DFT results

LaY (R3m) was studied in LDA, where its volume equals 32 Å³ per atom.

Within PBEsol, LuIn3 (Pm-3m) (-1.2% biaxial strain in the (001) plane) is found to have a density of states within about 0.2 eV of the Fermi level of 0.420 states/eV per atom, an energy relative to the unstrained cell of 2.524 meV/atom and a mean in-plane stress, positive in tension of -1.428 GPa.